Simulation summary

[PBEsol ΔSCF on HSE06 geometries] fully strained Al0.25Ga0.75N epilayer on GaN(0001), N atom (bonded to 1 H at 1.00 Å and 3 Ga at 1.95 Å; bonded to the added H; 1.2 Å into the Al0.25Ga0.75N from the interface at the Ga face (0001) of GaN) at interstitial H (charge +1; 0.2 Å into the Al0.25Ga0.75N from the interface at the Ga face (0001) of GaN) in a stack (remark: atoms' shifts narrowly missed their lab check; one small model of the interface; the alloy is an ordered stand-in; includes this model's interface dipole): N 1s BE shift (reference: mean line position inside defect-free GaN) = 1.11 eV, initial-state component of the N 1s binding-energy shift, referenced to the average peak position inside the pristine GaN = 0.72 eV, ΔE_B(N 1s), final-state component, referred to the average line inside the GaN in the defect-free structure = 0.39 eV
[r²SCAN ΔSCF on HSE06 geometries] Si3N4 on the polar planes of GaN, N atom (bonded to 1 H at 1.02 Å and 2 Si at 1.69 to 1.72 Å; 2.8 Å from the defect's centre; 2.8 Å into the amorphous Si3N4 from the interface at the Ga face (0001) of GaN) at an N dangling bond (backed by two Si and one Ga) (charge -1; 1.1 Å into the amorphous Si3N4 from the interface at the Ga face (0001) of GaN) in a stack (remark: atoms' shifts narrowly missed their lab check; one small model of the interface; includes this model's interface dipole): N 1s BE shift (reference: mean line position inside defect-free GaN) = -0.24 eV
[r²SCAN ΔSCF on r²SCAN+rVV10 geometries] bare Mo(110) surface, N atom (in C8H24N4Ta; bonded to 2 C and Ta) of the adsorbed product of the step Ta(NMe2)5 → Ta(NMe2)4* + NMe2*, at a coverage of 0.89/nm² (remark: not checked against measurements; the product may have lower forms; the hole is probably overscreened in this small cell; a charge-transfer final state, so the main line may lie higher): core-level N 1s binding-energy shift (relative to N bonded to 2 C and Ta in gaseous Ta(NMe2)5, a mean over 5 such atoms, after adding the adsorbate-free surface's work function) = 0.37 eV, final-state (screening) part of the N 1s shift (relative to N bonded to 2 C and Ta in gaseous Ta(NMe2)5, a mean over 5 such atoms, after adding the adsorbate-free surface's work function) = -1.67 eV
[HSE06 ΔSCF on r²SCAN+rVV10 geometries] fluorinated monoclinic HfO2(-111), with 18.3 F per nm², N atom (bonded to 2 C and Si, and to Hf of the surface; one of 2 alike) of intact adsorbed SiH(NMe2)3, coverage 0.76 per nm² (remark: not checked against measurements; the surface is metastable, as it has a lower form; a bond of the surface opens): E_B(N 1s) − E_B(N 1s, N bonded to 2 C and Si in gas-phase SiH(NMe2)3) = 2.95 eV
[PBEsol ΔSCF on r²SCAN+rVV10 geometries] bare TiO2 anatase (101) surface, N atom (in C8H24N4Ta; bonded to 2 C and Ta, and to Ti of the surface; one of 3 alike) of the adsorbed product of the step Ta(NMe2)5 → Ta(NMe2)4* + NMe2*, at a coverage of 0.86/nm² (remark: not checked against measurements; the product may have lower forms): shift of the N 1s binding energy relative to N bonded to 2 C and Ta in gaseous Ta(NMe2)5, mean over 5 alike atoms = 0.73 eV
[HSE06 ΔSCF on r²SCAN+rVV10 geometries] bare Si0.5Ge0.5(100), with buckled dimers (p(2×2)), N atom (bonded to 2 C and Hf; one of 2 alike) of intact adsorbed HfCp(NMe2)3, coverage 0.82 per nm² (remark: not checked against measurements; one random arrangement of the alloy; partly dissociated, with a bond stretched by over 18%; at best metastable, as a reacted form is lower): N 1s binding-energy shift relative to gas-phase HfCp(NMe2)3 (N bonded to 2 C and Hf), averaged over 3 atoms of this kind = -0.33 eV
[HSE06 ΔSCF] SiO2 on the polar planes of GaN, N atom (bonded to 3 Ga at 1.87 to 1.94 Å and 1 Ge at 2.03 Å; bonded to the added Ge; 1.6 Å into the GaN from the interface at the Ga face (0001) of GaN) at a Ga dangling bond (backed by three N) with Ge in place of the Ga (charge 0; 0.4 Å into the GaN from the interface at the Ga face (0001) of GaN) in a stack (remark: atoms' shifts narrowly missed their lab check; one small model of the interface): ΔE_B(N 1s) relative to the same atom in the defect-free system = -0.07 eV
[r²SCAN ΔSCF] AlN, Sc_Al-Be_Al associate, charge -1, atom: N with 1 Be at 1.78 Å, 2 Al at 1.84 Å and 1 Sc at 2.01 Å, 1.8 Å from the defect (remark: such values missed their lab check): change in nitrogen 1s binding energy from its perfect-crystal value = -1.37 eV, initial-state contribution to the N 1s core-level shift relative to the perfect crystal = -1.18 eV, final-state contribution to the N 1s core-level shift relative to the perfect crystal = -0.19 eV
[PBEsol ΔSCF on r²SCAN geometries] h-BN in P63/mmc, N on B's site next to Si on B's site, at the measured lattice, charge +1, atom: N with 3 N at 1.46 to 1.49 Å, part of the defect (remark: such values missed their lab check): change in nitrogen 1s binding energy from its perfect-crystal value = 4.51 eV
[r²SCAN ΔSCF on r²SCAN+rVV10 geometries] amorphous Ta2O5 with 4.7 OH per nm², N atom (in C8H24N4Ta; bonded to 2 C and Ta; accepting an H bond from O; one of 4 alike) of the adsorbed product of the step O-H* + Ta(NMe2)5 → O-Ta(NMe2)4* + HNMe2, coverage 0.79 per nm² (remark: not checked against measurements; one small patch, and a learned potential made the glass; the surface is metastable, as it has a lower form; the product may have lower forms): shift of the N 1s binding energy relative to N bonded to 2 C and Ta in gaseous Ta(NMe2)5, mean over 5 alike atoms = -0.60 eV, ΔE_IS(N 1s) relative to N bonded to 2 C and Ta in gaseous Ta(NMe2)5, averaged over 5 such atoms = 0.40 eV, final-state contribution to the N 1s core-level shift vs. N bonded to 2 C and Ta in gas-phase Ta(NMe2)5, averaged over 5 such atoms = -1.00 eV
[HSE06 ΔSCF on r²SCAN+rVV10 geometries] hydroxylated monoclinic ZrO2(-111), with 4.5 bridging OH per nm², N atom (bonded to 3 H, and to Zr of the surface; donating an H bond to O) of intact adsorbed NH3, coverage 0.75 per nm² (remark: not checked against measurements; a bond of the surface opens): N 1s binding energy shift relative to N bonded to 3 H in gas-phase NH3 = -1.12 eV
[HSE06 ΔSCF on r²SCAN+rVV10 geometries] hydroxylated hexagonal La2O3(0001), with 10.0 OH per nm², N atom (in C7H11NZr; bonded to 2 C and Zr; accepting an H bond from O) of the adsorbed product of the step O-H* + O-Zr(C5H5)(NMe2)2* → (O)2Zr(C5H5)(NMe2)* + HNMe2 (earlier: ZrCp(NMe2)3 binds at O-H and loses NMe2 as HNMe2), coverage 0.83 per nm² (remark: not checked against measurements; one of several forms of this termination; the surface is metastable, as it has a lower form; the product may have lower forms; a little less sure, as it converged slowly): ΔE_B(N 1s) referenced to the mean of 3 N atoms bonded to 2 C and Zr in gas-phase CpZr(NMe2)3 = -1.80 eV
[r²SCAN ΔSCF on r²SCAN+rVV10 geometries] clean (001) face of TiSi2 in the C54 structure, N atom (bonded to 2 C and Ti; one of 2 alike) of intact adsorbed Ti(NMe2)4, at a coverage of 0.64/nm² (remark: not checked against measurements; the thin slab distorts; the surface is metastable, as it has a lower form; partly dissociated, with a bond stretched by over 18%): N 1s binding energy shift with respect to N bound to 2 C and one Ti in gas-phase TDMAT (work function of the adsorbate-free surface added) = -1.20 eV, initial-state part of the N 1s shift (relative to N bonded to 2 C and Ti in gaseous Ti(NMe2)4, after adding the adsorbate-free surface's work function) = 0.77 eV, final-state (screening) part of the N 1s shift (relative to N bonded to 2 C and Ti in gaseous Ti(NMe2)4, after adding the adsorbate-free surface's work function) = -1.97 eV
[HSE06 ΔSCF on r²SCAN geometries] GaN, Sn_Ga-B_Ga associate, charge +1, atom: N with 1 B at 1.69 Å, 2 Ga at 2.02 to 2.03 Å and 1 Sn at 2.08 Å, 1.7 Å from the defect (remark: such values missed their lab check): change in nitrogen 1s binding energy from its perfect-crystal value = 0.93 eV
[PBEsol ΔSCF on r²SCAN geometries] TiN(001)–amorphous SiO2–TiN(001) junction with O added at an areal density of 1.7 nm⁻², N atom (bonded to 6 Ti at 2.02 to 2.15 Å; 3.0 Å from the defect's centre; 4.2 Å into the electrode from the electrode's other outer plane) at O on N's site (4.2 Å into the electrode from the electrode's outer plane) in a stack (remark: atoms' shifts narrowly missed their lab check; one small model of the interface): ΔE_B(N 1s) relative to the same atom in the defect-free system = 0.09 eV, initial-state N 1s binding energy shift relative to the same atom in the defect-free structure = 0.07 eV, final-state (screening) contribution to the N 1s binding energy shift relative to the same atom in the defect-free structure = 0.02 eV
[HSE06 ΔSCF on r²SCAN+rVV10 geometries] beta-Si3N4 (0001) (clean surface), N atom (bonded to 2 C and Hf, and to Si of the surface; one of 2 alike) of intact adsorbed HfCp(NMe2)3, at a coverage of 0.67/nm² (remark: not checked against measurements; the surface is metastable, as it has a lower form; partly dissociated, with a bond stretched by over 18%; at best metastable, as a reacted form is lower): N 1s binding-energy shift relative to gas-phase HfCp(NMe2)3 (N bonded to 2 C and Hf), averaged over 3 atoms of this kind = 1.97 eV
[PBEsol ΔSCF on r²SCAN+rVV10 geometries] bare Cu(111) surface, N atom (in C6H18N3Sn; bonded to 2 C and Sn, and to Cu of the surface) of reacted Sn(NMe2)4 (split into C6H18N3Sn (on Cu) and C2H6N (on Cu)), at a coverage of 0.67/nm² (remark: not checked against measurements; other products may be lower): Fermi-referenced nitrogen 1s binding energy plus the adsorbate-free surface's work function, minus the 1s binding energy of nitrogen bonded to 2 C and Sn in gaseous Sn(NMe2)4 = -0.54 eV
[RPBE ΔSCF on r²SCAN+rVV10 geometries] bare Co(0001) surface, N atom (bonded to N and C, and to 2 Co of the surface) of intact adsorbed benzotriazole, at a coverage of 1.19/nm² (remark: not checked against measurements): core-level N 1s binding-energy shift (relative to N bonded to N and C in gaseous benzotriazole, after adding the adsorbate-free surface's work function) = -0.76 eV
[r²SCAN ΔSCF on HSE06 geometries] Si3N4 on the polar planes of Al0.25Ga0.75N, N atom (bonded to 2 Al at 1.83 to 2.02 Å and 2 Ga at 1.90 Å; 4.6 Å from the defect's centre; 1.3 Å into the Al0.25Ga0.75N from the interface at the N face (000-1) of Al0.25Ga0.75N) at an N vacancy (charge 0; spin moment 1 μB; 5.8 Å into the Al0.25Ga0.75N from the interface at the N face (000-1) of Al0.25Ga0.75N) in a stack (remark: atoms' shifts narrowly missed their lab check; one small model of the interface; the mean of any spin-split line): N 1s BE shift (reference: mean line position inside defect-free Al0.25Ga0.75N) = -0.27 eV
[r²SCAN ΔSCF on r²SCAN+rVV10 geometries] bare W(110) surface, N atom (in C8H21N2Si; bonded to 2 C and Si) of reacted SiH2(NEt2)2 (split into C8H21N2Si (on W) and H (on W)), at a coverage of 0.67/nm² (remark: not checked against measurements; other products may be lower): core-level N 1s binding-energy shift (relative to N bonded to 2 C and Si in gaseous SiH2(NEt2)2, after adding the adsorbate-free surface's work function) = -0.25 eV, initial-state part of the N 1s shift (relative to N bonded to 2 C and Si in gaseous SiH2(NEt2)2, after adding the adsorbate-free surface's work function) = 1.54 eV, final-state (screening) part of the N 1s shift (relative to N bonded to 2 C and Si in gaseous SiH2(NEt2)2, after adding the adsorbate-free surface's work function) = -1.79 eV
[PBEsol ΔSCF on r²SCAN+rVV10 geometries] bare Pd(111) surface, N atom (in H6NSi3; bonded to 3 Si, and to Pd of the surface) of reacted trisilylamine (split into H6NSi3 (on Pd) and 3 × H (on Pd)), at a coverage of 0.95/nm² (remark: not checked against measurements; other products may be lower): XPS chemical shift of N 1s vs. N bonded to 3 Si in SiH3(NSi2H6)(g) (adsorbate-free surface work function added) = -1.38 eV
[r²SCAN ΔSCF on r²SCAN+rVV10 geometries] clean Ge(100)-p(2×2) with buckled dimers, N atom (bonded to 2 H and N, and to Ge of the surface) of intact adsorbed N2H4, at a coverage of 0.78/nm² (remark: not checked against measurements): N 1s core-level shift with respect to N bound to 2 H and another N in gaseous N2H4 = 0.52 eV, initial-state N 1s binding energy shift with respect to N bound to 2 H and another N in gaseous N2H4 = 3.54 eV, N 1s final-state shift vs. N with 2 H and one N as nearest neighbors in N2H4 vapor = -3.02 eV
[HSE06 ΔSCF on r²SCAN+rVV10 geometries] clean GaAs(110), N atom (bonded to 2 C, and to Ga of the surface) of intact adsorbed Sn(NMe2)4, at a coverage of 0.74/nm² (remark: not checked against measurements; partly dissociated, with a bond stretched by over 18%): shift in N 1s binding energy from that of N bonded to 2 C and Sn in tetrakis(dimethylamido)tin(IV) vapour = -0.39 eV
[PBEsol ΔSCF on r²SCAN+rVV10 geometries] pristine surface of amorphous InGaZnO4, N atom (in C10H30N5Ta; bonded to 2 C and Ta; one of 3 alike) of reacted Ta(NMe2)5 (split into C8H24N4Ta (on Ga and O) and C2H6N (on Ga)), at a coverage of 0.86/nm² (remark: not checked against measurements; one small patch, and a learned potential made the glass; other products may be lower): shift of the N 1s binding energy relative to N bonded to 2 C and Ta in gaseous Ta(NMe2)5, mean over 5 alike atoms = 0.87 eV